The (001) surface of magnesium nickel carbide Mg₂Ni₄C (space group I4₁/amd) (5.6 Å thick) was studied in PBEsol+DMFT, where its max. long-lived d moment (PM state) equals 0.107 Bohr magnetons, its largest unscreened (instantaneous) d-shell local moment equals 0.996 Bohr magnetons and its effective mass enhancement equals 1.283.

Within r2SCAN+D3(BJ), an arsenic-on-silicon substitution in SrSi2-type BaSi₂ (1 out of 16) is found to have a ΔE_sub of -0.37 eV.